Simulation summary

Crystal & Symmetry & Case & Functional & Remark & Electron effective mass [m0] & experiment \\
\hline
Ga1 In7 S4 Se4 & P3m1 & - & DFT-LDA & - & 0.11 & - \\
As1 Ba1 Hf1 O8 P1 & Cm & (100) biaxial strain, ε = +0.8% & mBJ & doubtful & 1.44 & - \\
boron monophosphide & P6$_{3}$/mmc & (0001) biaxial strain, ε = +1.5% & r2SCAN+rVV10 & - & 0.47 & unstrained BP (zincblende, F-43m): electron mass 0.67 m_e (300 K) \\
La1 Mg2 O6 Ta1 & C2/m & - & DFT (PBEsol) & - & 0.56 & - \\
Ge2 Li4 O1 S5 & Cm & - & DFT (PBEsol) & - & 0.37 & - \\
As2 Ba1 Mg1 O1 Sr2 & I4mm & lattice parameters set to BaSr$_{2}$MgSb$_{2}$O values & DFT (PBEsol) & - & 0.08 & - \\
elemental sulfur & C2/c & - & HSE06+D3 & doubtful & 0.53 & - \\
Hg1 Pb3 Te4 & P$\bar{1}$ & ordered, space group P$\bar{1}$ & r2SCAN meta-GGA & doubtful: the gap is so narrow that the bands may be inverted & 0.13 & - \\
Pb3 Se5 Sn3 Te1 & P4mm & - & MS-PBEl & - & 0.39 & - \\
Li4MgP2 & R-3m & - & DFT (PBEsol) & - & 0.17 & - \\
C$_{3}$H$_{6}$N$_{6}$O$_{5}$ & P2$_{1}$/c & pressure: 3 GPa & optB88-vdW & doubtful & 6.55 & - \\
Re1 Ta1 Te4 & Pmma & - & TASK & - & 1.17 & - \\
B3 beryllium selenide & - & (111) biaxial strain, ε = -2% & r2SCAN meta-GGA & - & 0.34 & - \\
Li2 Si1 Te3 & Imm2 & - & HSE06 hybrid DFT & - & 0.31 & - \\
Cd5 Hg1 S3 Te3 & Cm & (001) biaxial strain, ε = -0.8% & r2SCAN meta-GGA & - & 0.09 & - \\
As1 Mg2 O6 Y1 & R3 & - & HSE06 hybrid DFT & - & 0.46 & - \\
Ag2 O6 P1 V1 & C2/m & +2% biaxial (100) strain at constant perpendicular cell length & r2SCAN meta-GGA & doubtful & 4.45 & - \\
C7H4Br2S & P21/m & - & rVV10 & doubtful & 1.80 & - \\
Be3 Mg1 Se4 & P$\bar{4}$3m & +3% biaxial (001) strain at constant perpendicular cell length & TASK & - & 0.42 & - \\
calcium zirconium trioxide & Amm2 & - & AM05 & - & 1.17 & - \\
copper germanium selenide & Cmc2$_{1}$ & - & BLYP+U & doubtful: the gap is so narrow that the bands may be inverted & 0.05 & - \\
barium hexafluorostannate & Fm$\bar{3}$m & (111) biaxial strain, ε = -1.6% & DFT (PBEsol) & - & 0.72 & - \\
Ge4H8N2S2 & C2/c & - & HSE06 hybrid DFT & - & 0.60 & - \\
YScGe2O7 & C2 & - & r2SCAN meta-GGA & - & 0.48 & - \\
Cu1 Sc1 Se2 & R$\bar{3}$m & - & DFT (PBEsol) & - & 0.64 & - \\
Cd4 Mg1 S4 Te1 & Imm2 & - & DFT (PBEsol) & - & 0.12 & - \\
Sb1 Se2 & C2 & - & rMS-RPBEl & doubtful & 0.27 & - \\
Al1 N2 Sc1 & Cm & - & DFT (PBEsol) & - & 0.22 & - \\
As1 Br1 C1 & R3m & - & PBEsol+D3 & doubtful & 1.87 & - \\
Cd5 S4 Se1 & R3m & (0001) biaxial strain, ε = -0.5% & r2SCAN meta-GGA & - & 0.14 & - \\
C20H10N4O2 & P-1 & at 2 GPa & HSE06+D3(BJ) & - & 1.53 & - \\
Mo3 Se8 W1 & P$\bar{6}$m2 & (0001) biaxial strain, ε = -3% & MGGAC & - & 0.50 & - \\